According to DFT (PBEsol), the (10-10) surface of Rh2Co (P-3m1) (4.6 Å film) has a magnetization M of 0.7 μB/atom.
At the HLE17 level, a (100) thin film of FePt2Ni (about 9 Å thick, with Ru for the outermost Fe) shows a magnetization M of 1.1 μB/atom.
At the DFT (r2SCAN) level, HoTiGe (No. 129) shows a magnetization M of 1.8 μB/atom.
At the MGGAC level, SnVPtS6 (No. 8) shows a magnetization M of 0.1 μB/atom.